Simulation summary

We ran r2SCAN on SnTi2W [P4/mmm, No. 123] and found that its colour parameter L* is 78, its CIELAB red-green coordinate a* is 1, its CIE b* is 3 and its chroma C* is 4.
In experiments on Li2O2 (P63/mmc), the density is 2.3 g/cm³. When Li2O2 [R3m] is calculated with r2SCAN, the distance to the convex hull is 74 meV atom⁻¹, the cohesive energy of the solid is 3.66 eV/atom and the volumetric mass density is 2.35 g/cc.
We ran r2SCAN on Sc2CuAs [P21/m] and found that its Sc-3d N(EF) per eV per Sc atom is 1.19, its Cu-3d N(EF) per eV per Cu atom is 0.11, its As-4s N(EF) per eV per As atom is 0.011 and its As-4p N(EF) per eV per As atom is 0.079.
We ran r2SCAN on NbAl [P21/m] and found that its reflectivity for light of wavelength 450 nm is 53 %, its reflectivity for light of wavelength 550 nm is 51 %, its reflectivity for light of wavelength 633 nm is 53 % and its reflectivity for light of wavelength 650 nm is 53 %.
We ran r2SCAN on In2RhY [Cmcm, No. 63] and found that its E_form is -0.73 eV/atom.
We ran r2SCAN on F9Hg2K3Li [P-3m1, No. 164] and found that its Hg-5d N(EF) per eV per Hg atom is 0.38 and its F-2p N(EF) per eV per F atom is 0.16.
We ran r²SCAN+rVV10 on GeRhTe3 [R-3, No. 148] and found that its elastic tensor component C11 is 125 GPa, its elastic tensor component C12 is 38.7 GPa, its elastic tensor component C13 is 18.1 GPa, its elastic tensor component C33 is 28.4 GPa, its elastic tensor component C44 is 9.6 GPa and its elastic tensor component C14 is -0.5 GPa.
We ran r2SCAN on FeHf4Ru3 [Pmmm, No. 47] and found that its elastic tensor component C44 is 137 GPa, its elastic tensor component C55 is 83.2 GPa and its elastic tensor component C66 is 83.4 GPa.
When Ba4ORbSb3 [I4/mcm, No. 140] is calculated with r2SCAN, the r2SCAN band gap without spin-orbit coupling is 1.19 eV.
We ran r2SCAN on F5K2NaNbO [I4mm, No. 107] and found that its effective mass of electrons in the (001) plane is 29 mₑ and its electron effective mass me* along the c direction is 14 mₑ.
We ran r²SCAN+U on AsNiO5Zn [Pnma, No. 62] and found that its electron effective mass is 0.81 mₑ.
We ran HSE06 on La2ScGaO6 [P21/c] and found that its calculated bandgap is 6.15 eV.
We ran r²SCAN+rVV10 on C13H11NOS [P21, No. 4] and found that its electron density-of-states effective mass is 4.5 mₑ, its conduction band effective density of states Nc at 300 K is 2.4e+20 cm^-3, its energy separation between the two lowest conduction bands is 0.14 eV, its effective hole mass is 9.9 mₑ, its hole DOS mass mdh is 11 mₑ and its hole effective density of states (Nv) at 300 K is 9.1e+20 cm^-3.
We ran r2SCAN on Au6GaSr [R-3m, No. 166] and found that its average net Bader charge per Sr atom is 1.54 e, its average net Bader charge per Au atom is -0.39 e and its average net Bader charge per Ga atom is 0.82 e.
When AlFeNi14 [Amm2, No. 38] is calculated with r2SCAN, the average net Bader charge per Fe atom is 0.16 e, the average net Bader charge per Ni atom is -0.16 e and the average net Bader charge per Al atom is 2.03 e.
When La4Zn2GaAl [R-3m] is calculated with r2SCAN, the interband imaginary permittivity ε″ at 3 eV is 10 and the interband imaginary permittivity ε″ at 5 eV is 5.9.
When C12H8Cu2N4S3 [P2/c, No. 13] is calculated with r²SCAN+rVV10, the elastic tensor component C46 is -0.6 GPa.
When C24H16F4I2N2 [P-1, No. 2] is calculated with r²SCAN+rVV10, the elastic tensor component C45 is 7.9 GPa, the elastic tensor component C46 is -10.1 GPa and the elastic tensor component C56 is -14.1 GPa.
We ran r²SCAN+rVV10 on the 121Sb Mössbauer spectrum of Ba2Sb2As [Immm] and found that its Sb IS vs. InSb is -0.87 mm/s, its nuclear quadrupole coupling constant of antimony is 17.35 mm/s, its Vzz at the Sb nucleus is -39.6 ×10²¹ V/m² and its quadrupole asymmetry parameter for antimony is 0.70.
We ran r²SCAN+U+rVV10 shifted to the HSE06 gap on Ca2Cl8KMn [P2/m, No. 10] and found that its n(589 nm) at 30° from c is 1.70, its refractive index at 589 nm for light polarized along b is 1.95 and its refractive index n at 32° from [100] (λ = 589 nm) is 2.00.
When FeHf4Zn3 [P4/mmm, No. 123] is calculated with r2SCAN, the bulk elastic modulus is 127 GPa.
We ran r2SCAN on Cr2Ru5SiB2 [P4/mbm] and found that its nearest-neighbour bond length d(Ru–B) is 2.14 Å, its nearest-neighbour bond length d(Ru–Si) is 2.46 Å and its nearest-neighbour bond length d(Cr–B) is 2.53 Å.
When AlAuPdZr [P63mc, No. 186] is calculated with r2SCAN, the 4d-projected electron count per Zr site in the occupied bands is 2.9, the occupied Zr 4d band center relative to the Fermi level is -2.69 eV, the 4d-projected electron count per Pd site in the occupied bands is 9.2, the occupied Pd 4d band center relative to the Fermi level is -3.95 eV, the 5d-projected electron count per Au site in the occupied bands is 9.5 and the occupied Au 5d band center relative to the Fermi level is -5.85 eV.
When CoIrSnZr [F-43m, No. 216] is calculated with r2SCAN, the real part of the dielectric function at 633 nm is 19 and the absorptive part ε2 of the complex permittivity for 633 nm light is 15.
We ran r²SCAN+U on CoO16P4Sn3 [Pm, No. 6] and found that its magnetic moment is 0.00 Bohr magnetons per atom.
We ran r²SCAN shifted to the HSE06 gap with spin–orbit coupling on PaRbSe4Tl2 [P2/m, No. 10] and found that its calculated E_onset − Eg is 0.75 eV, its direct optical absorption onset E_onset at 10 μm⁻¹ is 2.59 eV, its coefficient of direct absorption for 589 nm light is 3.3 per μm and its photovoltaic efficiency limit of a 0.5 μm film from direct optical transitions is 14.4 %.
When BiCu2F8 [I222] is calculated with r²SCAN+U, the intraband plasma frequency is 0.68 eV, the vF,rms is 1.41 ×10⁵ m/s, the resistivity–mean free path product (ρλ) is 190 ×10⁻¹⁶ Ω m², the lowest Drude plasma frequency is 0.62 eV, the ħω_p (max) is 0.77 eV and the ρλ along the most favorable axis is 132 ×10⁻¹⁶ Ω m².
When RbSr2PuBr8 [P2/m] is calculated with r²SCAN+rVV10, the average volume per atom is 37.9 Å3/atom.
We ran r2SCAN on Ca6Cu2Si7 [C2/m, No. 12] and found that its colour parameter L* is 72, its CIELAB red-green coordinate a* is -1, its CIE b* is -4 and its chroma C* is 4.
When trimanganese silicide [I4/mmm, No. 139] is calculated with r2SCAN, the intraband plasma frequency is 3.78 eV, the vF,rms is 4.10 ×10⁵ m/s, the resistivity–mean free path product (ρλ) is 14.7 ×10⁻¹⁶ Ω m², the lowest Drude plasma frequency is 3.12 eV, the ħω_p (max) is 4.07 eV and the ρλ along the most favorable axis is 12.2 ×10⁻¹⁶ Ω m².
When O6SnSr2V [P21/c, No. 14] is calculated with HSE06, the largest magnitude of the magnetisation integrated over one V-centred atomic sphere is 0.79 Bohr magnetons.
When pyrochlore Gd2Mn2O7 is calculated with r²SCAN+U, the m(Gd) is 6.81 Bohr magnetons and the m(Mn) is 2.74 Bohr magnetons.